Calculated properties

Nd2 Sb4 Zn1 (space group P-4m2), (112) face | r²SCAN+rVV10 | surface energy: 0.88 J/m²
As1 Ba1 Pd1 (space group P-6m2) | DFT-r2SCAN | bulk modulus: 65 GPa
Li3 N3 Re1 (space group P21/c), H interstitial defect | the study of a defect (r²SCAN, against HSE06's band edges) | defect's formation energy in mid-gap, under the growth that favours it: 1.10 eV | formation energy of interstitial H⁺ at the valence-band top: -0.28 eV
Os1 Sb1 Se1 (space group P21/c) | HSE06 with spin-orbit coupling where it matters, at 300 K | density-of-states mass of the holes in HSE06: 1.41 mₑ